Simulation summary

At the r2SCAN on HSE06 geometries level, scandium at the hafnium position paired with the hydrogen interstitial (Sc_Hf–H_i) in ordered Hf0.5Zr0.5O2 (space group Pc, monoclinic) (polar orthorhombic phase, Hf and Zr in alternate (001) planes, charge -1, spin 1/2, about C1 symmetry, nucleus: Zr with 7 O at 2.05 to 2.25 Å, 3.54 Å from the atom with the most spin) (remark: not checked against measurements; this charge is never the stable one) shows a ⁹¹Zr quadrupole coupling constant C_Q of -21.5 MHz.

According to PBEsol on HSE06 geometries, Au on Zr's site in monoclinic ZrO2 (space group P21/c) (charge -2, spin 1/2, about C1 symmetry, nucleus: Zr with 7 O at 2.00 to 2.28 Å, 3.67 Å from the atom with the most spin) (remark: not checked against measurements; the sign means little, as η is near 1) has a ⁹¹Zr quadrupole coupling constant C_Q of -23.7 MHz.

At the PBEsol on HSE06 geometries level, Zr on Al's site next to a vacancy of N in wurtzite AlN (space group P63mc) (charge -1, spin 1/2, about Cs symmetry, nucleus: Zr with 4 N at 2.12 to 2.86 Å, part of the defect and with the most spin) (remark: not checked against measurements) shows a ⁹¹Zr quadrupole coupling constant C_Q of -10.4 MHz.